| compound | symmetry | case | theory | remark | result |
|---|---|---|---|---|---|
| SnClI3 | P63mc | - | HSE06+D3 | - | crystal density 3.574 g/cm3; mean nearest-neighbour (NN) spacing 2.524 Å; length of lattice vector a 8.983 Å; cell length c 7.112 Å; mean first-shell distance at the Sn site 2.317 Å |
| InGa3As3Sb | P3m1 | - | r²SCAN | - | E_f -0.3 eV per atom |
| FeSbO4 (iron antimonate) | I41md | -2.4% biaxial strain parallel to (001) | PBEsol | - | magnetization M 0.0 μB per atom |
| SnSi3O6 | R-3 | - | rev-vdW-DF2 | - | E_f -1.8 eV per atom |
| Be2HgSSe2 | Cmc21 | - | PBEsol | - | directional harmonic mean hole mass ⟨1/mh*⟩⁻¹ 0.412 m_0 |
| ordered Hf0.5Zr0.5Cr2 | P-3m1 | - | PBEsol | - | lowest zone-center optical phonon frequency (negative if imaginary) 100.9 cm^-1 |
| EuCoRh4P2 | Immm | - | PET-OMat-S (machine-learned potential) | without LO-TO splitting | maximum zone-center phonon frequency (no LO-TO splitting) 409 cm^-1 |
| Ba5YC6 | C2/m | external pressure of 2 GPa | MACE-MPA-0 (machine-learned potential) | - | average volume per atom 23 Å³ per atom |
| LaVS4 | I41/a | - | SevenNet-0 (machine-learned potential) | - | G_VRH 13.96 GPa; Young's modulus (Voigt–Reuss–Hill average) 38.12 GPa; c11 71.69 GPa; c12 41.29 GPa; c13 35.85 GPa; c33 58.83 GPa |
| SrMnAgP | P4/nmm | - | PBEsol | without LO-TO splitting | maximum zone-center phonon frequency (no LO-TO splitting) 369 cm^-1 |
| MnPd2Al4 | R-3m | ferromagnetic order | HISS | - | DOS within ~0.4 eV of EF 0.195 states/eV per atom; spin polarization ratio near the Fermi energy 26.51 %; highest spin moment of any atom 4.069 μ_B |
| Rb3K2LiP2 | R-3m | - | HSE06 | - | theoretical energy band gap 1.4 eV |